First-principles data

LaSnSbO6 (space group P312)
functional: DFT (r2SCAN)
Frohlich parameter (hole): 6.8
electron Fröhlich coupling constant: 2.2

monoclinic Y<sub>2</sub>C<sub>3</sub>N<sub>6</sub> (space group C2/m)
functional: DFT (r2SCAN)
Frohlich parameter (hole): 3.9
electron Fröhlich coupling constant: 2.9

tetragonal Ba<sub>3</sub>SiO<sub>5</sub> (space group I4/mcm)
functional: DFT (r2SCAN)
Frohlich parameter (hole): 6.1
electron Fröhlich coupling constant: 6.4

HfGeO4 (space group I41/a)
functional: DFT (r2SCAN)
Frohlich parameter (hole): 4.7
electron Fröhlich coupling constant: 2.2

half-Heusler RhTiSb
functional: DFT (r2SCAN)
Frohlich parameter (hole): 0.38
electron Fröhlich coupling constant: 0.31

1T-ZrS2 (space group P-3m1)
functional: DFT (r2SCAN)
Frohlich parameter (hole): 1.7
electron Fröhlich coupling constant: 1.5

rhombohedral ordered Sn<sub>0.75</sub>Ge<sub>0.25</sub>Te (space group R3m)
functional: DFT (r2SCAN)
Frohlich parameter (hole): 0.17
electron Fröhlich coupling constant: 0.27

trigonal ordered Ge<sub>0.5</sub>Si<sub>0.5</sub>O<sub>2</sub> (space group P3<sub>1</sub>21)
functional: DFT (r2SCAN)
Frohlich parameter (hole): 7.1
electron Fröhlich coupling constant: 1.8

double perovskite NbYSr<sub>2</sub>O<sub>6</sub>
functional: DFT (r2SCAN)
Frohlich parameter (hole): 8.6
electron Fröhlich coupling constant: 2.8

orthorhombic Ag<sub>2</sub>O<sub>3</sub> (space group Fdd2)
functional: DFT (r2SCAN)
Frohlich parameter (hole): 0.30
electron Fröhlich coupling constant: 0.16

zinc-blende BeSe (space group F-43m)
functional: DFT (r2SCAN)
Frohlich parameter (hole): 0.51
electron Fröhlich coupling constant: 0.39

cubic SrF<sub>2</sub> (space group Fm-3m)
functional: DFT (r2SCAN)
Frohlich parameter (hole): 9.5
electron Fröhlich coupling constant: 3.8